Calculated properties

* titanium substituting for gallium together with added hydrogen near the amorphous HfO$_2$/amorphous InGa$_3$Zn$_2$O$_8$ interface, 3.0 Å into the amorphous InGa3Zn2O8 from interface 1: r²SCAN (remark: one site in one model; this method missed its lab check) equilibrium O-H bond length, charge state +2 1.009 Å, harmonic-approximation O-H stretch wavenumber ν̃ at q = +2 2839 cm^-1, anharmonic O–H stretching frequency, charge state +2 2350 cm^-1, harmonic vibrational frequency of the O-D stretch, charge +2 2067 cm^-1, anharmonic fundamental O–²H stretch wavenumber, charge state +2 1816 cm^-1
* complex of added H and an O dangling bond (two Al nearest neighbors) in the vicinity of the a-Al$_2$O$_3$/single-layer MoS$_2$ interface, 0.9 Å into the amorphous Al2O3 from interface 2: r²SCAN+rVV10 (remark: one site in one model; this method missed its lab check) equilibrium O-H bond length, charge state 0 0.976 Å, harmonic-approximation O-H stretch wavenumber ν̃ at q = 0 3443 cm^-1, anharmonic O–H stretching frequency, charge state 0 3162 cm^-1, harmonic vibrational frequency of the O-D stretch, charge 0 2507 cm^-1, anharmonic fundamental O–²H stretch wavenumber, charge state 0 2358 cm^-1
* tin substituting for gallium together with added hydrogen near the amorphous HfO$_2$/amorphous InGaZnO$_4$ interface, 6.2 Å into the amorphous InGaZnO4 from interface 1: r²SCAN (remark: one site in one model; this method missed its lab check) equilibrium O-H bond length, charge state +2 0.970 Å, harmonic-approximation O-H stretch wavenumber ν̃ at q = +2 3643 cm^-1, anharmonic O–H stretching frequency, charge state +2 3439 cm^-1, harmonic vibrational frequency of the O-D stretch, charge +2 2652 cm^-1, anharmonic fundamental O–²H stretch wavenumber, charge state +2 2544 cm^-1
* an O vacancy with added H and F near the interface of amorphous Al2O3 on amorphous InGaZnO4, 6.4 Å into the amorphous InGaZnO4 from interface 1: r²SCAN (remark: one site in one model; this method missed its lab check) equilibrium O-H bond length, charge state +2 0.973 Å, harmonic-approximation O-H stretch wavenumber ν̃ at q = +2 3578 cm^-1, anharmonic O–H stretching frequency, charge state +2 3360 cm^-1, harmonic vibrational frequency of the O-D stretch, charge +2 2605 cm^-1, anharmonic fundamental O–²H stretch wavenumber, charge state +2 2489 cm^-1
* O-vacancy defect with 2 added H near the interface of amorphous SiO$_2$ on amorphous InGaZnO$_4$, model 2, 0.5 Å into the amorphous InGaZnO4 from interface 2: r²SCAN (remark: one site in one model; the passivant doesn't stay bonded at the defect; this method missed its lab check) equilibrium O-H bond length, charge state +4 0.996 Å, harmonic-approximation O-H stretch wavenumber ν̃ at q = +4 3127 cm^-1, anharmonic O–H stretching frequency, charge state +4 2778 cm^-1, harmonic vibrational frequency of the O-D stretch, charge +4 2277 cm^-1, anharmonic fundamental O–²H stretch wavenumber, charge state +4 2095 cm^-1
* single oxygen vacancy co-decorated with H and F near the amorphous HfO$_2$/amorphous InGaZn$_4$O$_7$ heterointerface, 0.2 Å into the amorphous HfO2 from interface 1: r²SCAN (remark: one site in one model; this method missed its lab check) equilibrium O-H bond length, charge state +2 0.982 Å, harmonic-approximation O-H stretch wavenumber ν̃ at q = +2 3382 cm^-1, anharmonic O–H stretching frequency, charge state +2 3090 cm^-1, harmonic vibrational frequency of the O-D stretch, charge +2 2462 cm^-1, anharmonic fundamental O–²H stretch wavenumber, charge state +2 2309 cm^-1
* aluminum substituting for indium together with added hydrogen near the amorphous Al$_2$O$_3$/amorphous In$_3$GaZn$_2$O$_8$ interface, 2.3 Å into the amorphous In3GaZn2O8 from interface 1: r²SCAN (remark: one site in one model; this method missed its lab check) equilibrium O-H bond length, charge state +1 0.988 Å, harmonic-approximation O-H stretch wavenumber ν̃ at q = +1 3275 cm^-1, anharmonic O–H stretching frequency, charge state +1 2958 cm^-1, harmonic vibrational frequency of the O-D stretch, charge +1 2384 cm^-1, anharmonic fundamental O–²H stretch wavenumber, charge state +1 2218 cm^-1